{"formula": "Al2ScNa3F12", "sg": "C2", "xc": "r2SCAN", "remark": "without LO-TO splitting", "highest zone-center phonon frequency [cm⁻¹]": 688}
{"formula": "Ir3Lu5", "sg": "P63/mcm", "xc": "r2SCAN+rVV10", "volume [Å³ per atom]": 21}